Computed values

When Hf2NbIn [Cmcm] (spin-orbit: if heavy) is calculated with Eliashberg theory (on r²SCAN's linear response, with PBEsol's spin-orbit correction), the ξ0 (clean limit, r2SCAN + any SOC correction) is 123 nm, the r2SCAN Fermi-surface spread of the superconducting gap Δk, including any spin-orbit correction is 46 % and the product λ⟨ω²⟩ of EPC constant and mean square phonon frequency in r2SCAN, with any SOC correction is 127 meV². When Sc6Pt5Ag [Immm] is calculated with Eliashberg theory (on r²SCAN's linear response, with PBEsol's spin-orbit correction), the ξ0 (clean limit, r2SCAN + any SOC correction) is 160 nm, the product λ⟨ω²⟩ of EPC constant and mean square phonon frequency in r2SCAN, with any SOC correction is 94 meV² and the ω_log (r2SCAN, with any SOC correction) is 6.1 meV. When Ti4WC4N [R-3m] is calculated with Eliashberg theory (on r²SCAN's linear response, with PBEsol's spin-orbit correction), the ξ0 (clean limit, r2SCAN + any SOC correction) is 35 nm, the product λ⟨ω²⟩ of EPC constant and mean square phonon frequency in r2SCAN, with any SOC correction is 1375 meV² and the ω_log (r2SCAN, with any SOC correction) is 24.5 meV. When AuSb [Fm-3m] is calculated with Eliashberg theory (on r²SCAN's linear response, with PBEsol's spin-orbit correction), the ξ0 (clean limit, r2SCAN + any SOC correction) is 208 nm, the product λ⟨ω²⟩ of EPC constant and mean square phonon frequency in r2SCAN, with any SOC correction is 78 meV² and the ω_log (r2SCAN, with any SOC correction) is 7.9 meV. We ran Eliashberg theory (on r²SCAN's linear response, with PBEsol's spin-orbit correction) on ZrTa3C4 [I4/mmm] and found that its ξ0 (clean limit, r2SCAN + any SOC correction) is 67 nm, its product λ⟨ω²⟩ of EPC constant and mean square phonon frequency in r2SCAN, with any SOC correction is 1282 meV² and its ω_log (r2SCAN, with any SOC correction) is 22.3 meV. We ran Eliashberg theory (on r²SCAN's linear response, with PBEsol's spin-orbit correction) on InSnO2 [R-3m] and found that its ξ0 (clean limit, r2SCAN + any SOC correction) is 694 nm, its product λ⟨ω²⟩ of EPC constant and mean square phonon frequency in r2SCAN, with any SOC correction is 194 meV² and its ω_log (r2SCAN, with any SOC correction) is 10.4 meV. We ran Eliashberg theory (on r²SCAN's linear response, with PBEsol's spin-orbit correction) on Ti3SnO [Cmcm] and found that its ξ0 (clean limit, r2SCAN + any SOC correction) is 28 nm, its product λ⟨ω²⟩ of EPC constant and mean square phonon frequency in r2SCAN, with any SOC correction is 458 meV² and its ω_log (r2SCAN, with any SOC correction) is 17.3 meV. When Ti4TaC4 [I4/m] is calculated with Eliashberg theory (on r²SCAN's linear response, with PBEsol's spin-orbit correction), the ξ0 (clean limit, r2SCAN + any SOC correction) is 239 nm, the product λ⟨ω²⟩ of EPC constant and mean square phonon frequency in r2SCAN, with any SOC correction is 1121 meV² and the ω_log (r2SCAN, with any SOC correction) is 32.6 meV.